Computed values

Ga2In2NAs3 (Cm, #8) by r2SCAN+D4 → calculated band gap 0.00 eV
Cu5Ge (R32), +0.8% biaxial strain in the (0001) plane by WC → calculated band gap 0.00 eV
LaHf2In3 (P4/mmm) by rMS-RPBEl → electronic density of states near the Fermi level (within about 0.2 eV) 0.755 states/eV per atom
ZnNiAs (P4/nmm, #129) by PBEsol+DMFT → maximum PM-phase persistent d-shell moment 0.048 Bohr magnetons, maximum short-time (τ = 0) d-shell moment 0.949 Bohr magnetons, quasiparticle mass enhancement 1.200
chromium monophosphide (CrP) (I4_1md, #109), constrained to the VP lattice by TASK → electronic density of states near the Fermi level (within about 0.2 eV) 0.575 states/eV per atom, mean carrier speed at the Fermi energy 2.779 10⁵ m/s, DOS spin polarization near E_F -15.27 %, maximum site-projected spin moment 2.125 Bohr magnetons
InAgSr (Imm2, #44), (001) biaxial strain, ε = -1.5% by DFT (PBEsol) (remark: without LO-TO splitting) → maximum zone-center phonon frequency (no LO-TO splitting) 142 1/cm
Mg2Y3Sn (P-3m1) by HSE06 hybrid DFT → heat of formation -0.41 eV atom⁻¹
scandium disilicate (Sc2Si2O7) (P2_1/c, #14), constrained to the Y2Si2O7 lattice by r2SCAN meta-GGA → calculated band gap 4.63 eV
AuRb5O2Te (P4/mmm, #123), constrained to the Rb5AgO2Te lattice by r2SCAN meta-GGA (remark: without LO-TO splitting) → maximum zone-center phonon frequency (no LO-TO splitting) 574 1/cm
GaAlNP (Pmc21), at 9 GPa by HSE06 hybrid DFT → calculated band gap 1.18 eV
RhCu (Pm-3m) by rVV10 (remark: without LO-TO splitting) → maximum zone-center phonon frequency (no LO-TO splitting) 224 1/cm
TaNi3Al2 (P4/mmm) by optPBE-vdW → cell volume per atom 12.9 Å³ per atom
BaLaGa2Ge2 (P-3m1) by AM05 (remark: doubtful: it includes the strain energy of another functional's geometry) → heat of formation -0.65 eV atom⁻¹
Ti2SrKO6 (P4/mmm, #123) by DFT (PBEsol) → B_0 172 GPa
AuZr3 (P4/mmm, #123), constrained to the Nb3Au lattice by WC → electronic density of states near the Fermi level (within about 0.2 eV) 1.135 states/eV per atom, mean carrier speed at the Fermi energy 3.512 10⁵ m/s, directionally averaged bare plasma frequency 5.501 eV, ħω_p,ab 5.792 eV, intraband plasma frequency ω_p (E ∥ c) 4.867 eV, ρ × λ (directional average) 7.507 10⁻¹⁶ Ω m²
NiNb2 (I4/mcm, #140) by DFT (PBEsol) → Debye temperature from elastic constants 366.8 K
lithium thioantimonate (Li3SbS4) (P-43m, #215) by LAK (remark: doubtful: it includes the strain energy of another functional's geometry) → heat of formation -1.07 eV atom⁻¹
RuNb (Cmmm, #65) by TM → electronic density of states near the Fermi level (within about 0.4 eV) 0.964 states/eV per atom
Cs2SeF2BrCl3 (Fmm2) by DFT (PBEsol) → mean electronic dielectric constant ε_∞ 3.199, n_∞ (orientational average) 1.788
GaCaBa (I4mm, #107) by PET-OMAD-S (machine-learned potential) → heat of formation -0.27 eV atom⁻¹
RuAl2 (I4/mmm) by AM05+SOC → lowest ω_opt(Γ) (< 0 if imaginary) 256.0 1/cm
ScAg2CsP2O8 (P-3m1, #164), constrained to the CsK2ScP2O8 lattice by SevenNet-l3i5 (machine-learned potential) → lowest ω_opt(Γ) (< 0 if imaginary) -129.6 1/cm
AgYTe2 (P2_12_12_1, #19) by DFT-LDA → calculated minimum vertical band gap 0.582 eV
Pt4Ti3 (I4/mmm, #139) by BLYP → electronic density of states near the Fermi level (within about 0.2 eV) 0.785 states/eV per atom